DFT results

DFT (PBE) predicts that a neutral F interstitial in tetragonal AuF4K in I4/mcm (supercell size: 24 atoms) has a maximum displacement of a host atom from its unrelaxed position of 0.561 Å.
DFT (PBE) predicts that neutral interstitial N in CsCl-type RuTi (supercell size: 32 atoms) has a maximum displacement of a host atom from its unrelaxed position of 0.377 Å.
r²SCAN+D3(BJ) predicts that neutral interstitial H in monoclinic S7Sb8Se5 in Pm (supercell size: 40 atoms) has a maximum displacement of a host atom from its unrelaxed position of 0.230 Å.
PBE+D3(BJ) predicts that a neutral Se interstitial in TaWS2Se2 in P-6m2 (24-atom cell) has a maximum displacement of a host atom from its unrelaxed position of 1.228 Å.
rVV10 predicts that neutral interstitial Li in graphite (C) in P63/mmc (supercell size: 48 atoms) has a maximum displacement of a host atom from its unrelaxed position of 0.724 Å.
DFT-LDA predicts that a neutral Al interstitial in trigonal AlGaIn4N6 in P3m1 (supercell size: 36 atoms) has a maximum displacement of a host atom from its unrelaxed position of 0.527 Å.
DFT (PBE) predicts that a neutral Ga interstitial in trigonal AlGa4InN6 in P3m1 (supercell size: 36 atoms) has a maximum displacement of a host atom from its unrelaxed position of 1.218 Å.
r2SCAN meta-GGA predicts that neutral interstitial Li in trigonal Mg3Sb2 (supercell size: 45 atoms) has a maximum displacement of a host atom from its unrelaxed position of 0.123 Å.
DFT (PBE) gives neutral interstitial Li in tetragonal CaO in I4/mmm (+3% biaxial strain in the (001) plane, 32-atom supercell) a maximum displacement of a host atom from its unrelaxed position of 0.255 Å.
r²SCAN+rVV10 gives a neutral H interstitial in W2SSeTe2 in P3m1 (24-atom cell) a maximum displacement of a host atom from its unrelaxed position of 0.041 Å.
PBE+D3(BJ) predicts that neutral interstitial Cu in trigonal Se (supercell size: 27 atoms) has a maximum displacement of a host atom from its unrelaxed position of 0.366 Å.
DFT (PBEsol) predicts that a neutral O-site vacancy (next to 2 Hf) in tetragonal Hf3O8Zr in I-42m (supercell size: 24 atoms) has a maximum displacement of a host atom from its unrelaxed position of 0.106 Å.